{"formula": "cubic In2O3", "case": "Cu dopant on an In site (Cu(In)), charge -1, spin 1/2, on the In site with 6 O at a mean 2.19 Å, about C2 symmetry, nucleus: In with 6 O at 2.15 to 2.23 Å, 3.29 Å from the atom with the most spin, mean of 2 alike", "xc": "r²SCAN on HSE06 geometries", "remark": "the isotropic part lacks core polarization", "isotropic part of the ¹¹⁵In hyperfine interaction [MHz]": -35.5, "¹¹⁵In dipolar hyperfine coupling T (A∥ = A_iso + 2T) [MHz]": 0.63}
{"formula": "ZnGaInO4", "sg": "P2/m", "case": "Zn vacancy (V(Zn)), Ga and Zn ordered in rows, charge +1, spin 1/2, about C1 symmetry, nucleus: In with 6 O at 2.15 to 2.23 Å, 4.69 Å from the atom with the most spin", "xc": "PBEsol on HSE06 geometries", "remark": "the state is in doubt; the isotropic part lacks core polarization", "isotropic part of the ¹¹⁵In hyperfine interaction [MHz]": -8.71, "¹¹⁵In dipolar hyperfine coupling T (A∥ = A_iso + 2T) [MHz]": 0.31}